DFT results

LiScO2 in I41/amd by DFT-HSE06 → calculated bandgap energy 5.74 eV
Ca2Au4Zn3 in Cmcm by DFT-r2SCAN → calculated bandgap energy 0.00 eV
SnSc2O5 in C2/c, no. 15 by DFT-HSE06 → calculated bandgap energy 5.12 eV
BiP5 in P-1, start: HSE06 by GW (G0W0 from HSE06) → calculated bandgap energy 0.35 eV